Calculated properties

With r²SCAN, we obtain for the point defect Ge_P (3-fold site) in trigonal Ca3 Cu2 P4 Zn2 in P-3m1, no. 164 (1/12 substitution) a lattice constant a of 4.016 Å, a lattice constant c of 14.83 Å, a mean distance from the doped site to its 3 nearest neighbours of 2.380 Å and a change in volume per atom of 1.150 %.

Calculations on the (110) surface of Cs2LiFeCl6 in Fm-3m (7.1 Å film) with r2SCAN+rVV10 (remark: not the ground state) yield a net moment of 0.50 μB per atom.

With GGA-PBEsol, we obtain for a (010) slab of Fe2 Si4 Zr3 (about 8 Å thick, orientation given in the ordered crystal's axes, with cobalt in place of the outermost iron) a mean distance to the nearest neighbour of 2.394 Å, a height between the outermost atoms of 6.043 Å and a distance from a replaced site to the nearest atom of the rest of the film of 2.170 Å.

With HSE12s, we obtain for the orthorhombic Fe5 Ni2 Pd1 Pt2 (110) surface in Pmmm, no. 47 (slab thickness = 6.4 Å) a work function of 4.63 eV.

With r²SCAN, we obtain for the hexagonal Al3 Co1 Ta2 (10-10) surface in P6_3/mmc, no. 194 (slab thickness = 13.2 Å) a density of states within about 0.2 eV of the Fermi level of 0.597 states/eV per atom.

With LDA, we obtain for the (110) surface of Ti2NbZn3 in P4/mmm (7.9 Å film) a work function of 4.23 eV.

Calculations on the cubic Ga2 N1 Ti3 (001) surface in P4_132, no. 213 (slab thickness = 8.5 Å) with GGA-PBEsol yield a surface energy of 2.31 J/m².

With r2SCAN+SOC, we obtain for In substituting for Pd in TiPt9Pd2 in P4/mmm (1 in 4) (remark: doubtful: it includes the strain energy of another functional's geometry) a substitution energy of -1.25 eV.

Calculations on the point defect Ag_Pd in rhombohedral Ni3 Pd1 Sc4 in R-3m, no. 166 (1/4 substitution) with HSE03 yield a density of states within about 0.4 eV of the Fermi level of 0.563 states/eV per atom.

Calculations on a (001) slab of N3 Sc2 Zr2 (about 11 Å thick, orientation given in the ordered crystal's axes, with hafnium in place of the outermost zirconium) with HSE yield a work function of 3.65 eV.

With MACE-MPA-0+D3(BJ) (machine-learned potential), we obtain for monoclinic Ge2 O8 Si1 Sn1 in P2/m, no. 10 an energy of formation of -2.09 eV per atom.

With GGA-PBEsol, we obtain for MgPtO3 in R3c (remark: without LO-TO splitting) a top optical phonon of 630 cm⁻¹.

With SevenNet-l3i5 (machine-learned potential), we obtain for monoclinic C2 Ge1 Si6 Sn7 in Pm, no. 6 a transverse speed of sound in a polycrystal of 2.220 km/s and an elastic Debye temperature of 255.8 K.

With GGA-PBEsol, we obtain for monoclinic Co8 Ir4 Ni1 Pt1 in C2, no. 5 (remark: doubtful: it relaxed to a cell whose proportions differ from the given one's by over 8%) a density of states within about 0.4 eV of the Fermi level of 1.379 states/eV per atom, a spin polarisation near the Fermi level of -15.13 %, a largest spin moment on one atom of 1.615 μB and an energy of mixing from Ir2Co4Pt and Ir2Co4Ni in the Imm2 structure of -2.019 meV/atom.

With r²SCAN, we obtain for the tetragonal Co2 Pd1 Sc3 (110) surface in P4/mmm, no. 123 (slab thickness = 8.9 Å) a mean distance to the nearest neighbour of 2.659 Å, a distance between the film's outermost nuclei of 6.867 Å and a shortest distance between two atoms of 2.565 Å.

Calculations on the point defect In_Tl in monoclinic Cs2 Sb1 Tl1 in P2_1/m, no. 11 (doped with 25% indium) with HISS yield a calculated widest gap near the Fermi level of 0.866 eV and a calculated gap between filled and empty levels of 0.866 eV.